Formula	Symmetry	System	Theory	Remark	Result
B1 Pd3	No. 62	(001) surface plane, 7.2 Å thick	GGA-PBEsol	-	density of electronic states g(E) within roughly 0.2 eV on either side of the Fermi level 0.353 states/eV per atom
Cu1 O2 Sn1	No. 99	-	PBE+D3(BJ)	-	density of electronic states g(E) within roughly 0.2 eV on either side of the Fermi level 0.436 states/eV per atom; mean Fermi speed 3.267 10⁵ m/s
rhombohedral Bi	R-3m	(11-20) surface, 9.2 Å film	GGA-PBE	doubtful	density of electronic states g(E) within roughly 0.2 eV on either side of the Fermi level 0.221 states/eV per atom
Ge1 Ni2 Si1	No. 11	(010) surface plane, 3.4 Å thick	RPBE	-	density of electronic states g(E) within roughly 0.2 eV on either side of the Fermi level 0.646 states/eV per atom